With BEEF-vdW on rescaled rev-vdW-DF2 geometries, we obtain for Al substituting for one N atom 4.3 Å below the (100) surface of TiN (remark: the same calculation in rev-vdW-DF2 missed its lab check on pure metals; run without spin, though it may be magnetic) an E_sub(Al_N), references solid Al and gaseous NH₃ − 3/2 H₂ of 7.68 eV.